compound; system; method; result
reactant complex of the gas-phase ligand exchange Ru(CH3)Cp(CO)2 + AlCl3 → Ru(CH3)Cl(CO)2 + AlCpCl2; spin multiplicity 1; ωB97X-D3(BJ); "length of the Ru–C bond that is cleaved in the reaction 2.24 Å; ruthenium-carbon bond order from Mayer analysis for the bond that the reaction breaks 1.88; length of the Al–Cl bond that is cleaved in the reaction 2.11 Å; aluminum-chlorine bond order from Mayer analysis for the bond that the reaction breaks 1.14; d(Ru–Cl) for the bond formed by the reaction 4.38 Å; Mayer bond index of the Ru-Cl bond that the reaction creates 0.00"
the gas-phase reaction Ru(C2H5)Cp(CO)2 + SiH3NHSiH3 → Ru(N(SiH3)2)Cp(CO)2 + C2H6; "second reactant: a molecular model of an imide bridge; surface modeled: silicon nitride"; ωB97X-D3(BJ); "first reactant's reacting Ru–C bond length 2.13 Å; Mayer bond order (MBO) of the reactive Ru–C bond in the first reactant 0.91; q(Ru) (Hirshfeld, reactant 1) 0.33 e; reacting H-N bond distance in reactant 2 1.01 Å; H–N Mayer bond order in the second reactant (reacting bond) 0.91"